DFT-r2SCAN run on Cr2MnTl3S6 [C2/m] finished: zz component of the Mn electric-field-gradient tensor in its principal axis system = 0.98 ×10²¹ V/m², EFG asymmetry parameter η at the Mn site = 0.39, abs(CQ) for Mn = 7.83 MHz, highest NQR transition frequency for Mn = 2.28 MHz, zz component of the Cr electric-field-gradient tensor in its principal axis system = 0.86 ×10²¹ V/m², EFG asymmetry parameter η at the Cr site = 0.04
DFT-r2SCAN run on Pt2RhCaB [P4/mmm] finished: zz component of the B electric-field-gradient tensor in its principal axis system = -0.07 ×10²¹ V/m², EFG asymmetry parameter η at the B site = 0.00, abs(CQ) for B = 0.068 MHz, highest NQR transition frequency for B = 0.034 MHz
DFT-r2SCAN run on TiMnIr6 [P4/mmm] finished: zz component of the Ti electric-field-gradient tensor in its principal axis system = -0.40 ×10²¹ V/m², EFG asymmetry parameter η at the Ti site = 0.00, abs(CQ) for Ti = 2.42 MHz, highest NQR transition frequency for Ti = 0.518 MHz, zz component of the Mn electric-field-gradient tensor in its principal axis system = 0.39 ×10²¹ V/m², EFG asymmetry parameter η at the Mn site = 0.00
DFT-r2SCAN run on ZnCoSc [Pnma] finished: zz component of the Sc electric-field-gradient tensor in its principal axis system = 1.41 ×10²¹ V/m², EFG asymmetry parameter η at the Sc site = 0.19, abs(CQ) for Sc = 7.52 MHz, highest NQR transition frequency for Sc = 1.60 MHz, zz component of the Co electric-field-gradient tensor in its principal axis system = -4.13 ×10²¹ V/m², EFG asymmetry parameter η at the Co site = 0.25
r2SCAN+rVV10 run on MgK2RbBr5 [Immm] finished: zz component of the Rb electric-field-gradient tensor in its principal axis system = 1.88 ×10²¹ V/m², EFG asymmetry parameter η at the Rb site = 0.68, abs(CQ) for Rb = 6.08 MHz, highest NQR transition frequency for Rb = 3.27 MHz, zz component of the K electric-field-gradient tensor in its principal axis system = -1.05 ×10²¹ V/m², EFG asymmetry parameter η at the K site = 0.27
DFT-r2SCAN run on InPd5Mn4 [Pmmm] finished: zz component of the In electric-field-gradient tensor in its principal axis system = 0.66 ×10²¹ V/m², EFG asymmetry parameter η at the In site = 0.59, abs(CQ) for In = 12.4 MHz, highest NQR transition frequency for In = 2.01 MHz
DFT-r2SCAN run on AcScMoO6 [P312] finished: zz component of the Sc electric-field-gradient tensor in its principal axis system = 0.77 ×10²¹ V/m², EFG asymmetry parameter η at the Sc site = 0.00, abs(CQ) for Sc = 4.09 MHz, highest NQR transition frequency for Sc = 0.876 MHz, zz component of the Ac electric-field-gradient tensor in its principal axis system = -10.4 ×10²¹ V/m², EFG asymmetry parameter η at the Ac site = 0.00
r2SCAN+rVV10 run on TiBaSe3 [Cmc21] finished: zz component of the Ba electric-field-gradient tensor in its principal axis system = 4.32 ×10²¹ V/m², EFG asymmetry parameter η at the Ba site = 0.05, abs(CQ) for Ba = 24.6 MHz, highest NQR transition frequency for Ba = 12.3 MHz, zz component of the Ti electric-field-gradient tensor in its principal axis system = -2.68 ×10²¹ V/m², EFG asymmetry parameter η at the Ti site = 0.31
DFT-r2SCAN run on OsAmRa2O6 [Fm-3m] finished: zz component of the Ra electric-field-gradient tensor in its principal axis system = -1.53 ×10²¹ V/m², EFG asymmetry parameter η at the Ra site = 0.00, zz component of the O electric-field-gradient tensor in its principal axis system = 5.98 ×10²¹ V/m², EFG asymmetry parameter η at the O site = 0.00, abs(CQ) for O = 3.70 MHz, highest NQR transition frequency for O = 1.11 MHz
DFT-r2SCAN run on Cr2Zr [I41/amd] finished: zz component of the Zr electric-field-gradient tensor in its principal axis system = 2.27 ×10²¹ V/m², EFG asymmetry parameter η at the Zr site = 0.00, abs(CQ) for Zr = 9.66 MHz, highest NQR transition frequency for Zr = 2.90 MHz, zz component of the Cr electric-field-gradient tensor in its principal axis system = -2.53 ×10²¹ V/m², EFG asymmetry parameter η at the Cr site = 0.76
DFT-r2SCAN run on GaRuNiMg [Pmmm] finished: zz component of the Ga electric-field-gradient tensor in its principal axis system = -6.44 ×10²¹ V/m², EFG asymmetry parameter η at the Ga site = 0.47, abs(CQ) for Ga = 26.6 MHz, highest NQR transition frequency for Ga = 13.8 MHz
r2SCAN+rVV10 run on MgSr2BaI8 [P2/m] finished: zz component of the Ba electric-field-gradient tensor in its principal axis system = 5.53 ×10²¹ V/m², EFG asymmetry parameter η at the Ba site = 0.54, abs(CQ) for Ba = 31.5 MHz, highest NQR transition frequency for Ba = 16.5 MHz, zz component of the Sr electric-field-gradient tensor in its principal axis system = 0.92 ×10²¹ V/m², EFG asymmetry parameter η at the Sr site = 0.50
DFT-r2SCAN run on Sn2Al3PdMg3 [P-62m] finished: zz component of the Mg electric-field-gradient tensor in its principal axis system = -0.87 ×10²¹ V/m², EFG asymmetry parameter η at the Mg site = 0.17, abs(CQ) for Mg = 4.18 MHz, highest NQR transition frequency for Mg = 1.25 MHz, zz component of the Pd electric-field-gradient tensor in its principal axis system = 2.13 ×10²¹ V/m², EFG asymmetry parameter η at the Pd site = 0.00
DFT-r2SCAN run on Au2PtLa6N [P21/c] finished: zz component of the N electric-field-gradient tensor in its principal axis system = 0.99 ×10²¹ V/m², EFG asymmetry parameter η at the N site = 0.17, abs(CQ) for N = 0.489 MHz, highest NQR transition frequency for N = 0.388 MHz
DFT-r2SCAN run on Mn2TiSe4 [Cm] finished: zz component of the Ti electric-field-gradient tensor in its principal axis system = -1.61 ×10²¹ V/m², EFG asymmetry parameter η at the Ti site = 0.59, abs(CQ) for Ti = 9.61 MHz, highest NQR transition frequency for Ti = 1.98 MHz
r2SCAN+rVV10 run on Li3BiO(OH)4·2H2O [P-1] finished: zz component of the Bi electric-field-gradient tensor in its principal axis system = -74.9 ×10²¹ V/m², EFG asymmetry parameter η at the Bi site = 0.20, abs(CQ) for Bi = 764 MHz, highest NQR transition frequency for Bi = 127 MHz